{"formula": "alpha-Al2O3", "sg": "R-3c", "case": "complex formed by an Al vacancy defect and C on the Al site, charge +2, C1 but nearly C3 symmetry", "xc": "PBEsol at r²SCAN's lattice", "remark": "the ground state's spin is unsure", "interatomic distance d_C–O from the defect C, averaged over 3 adjacent O atoms [Å]": 1.293}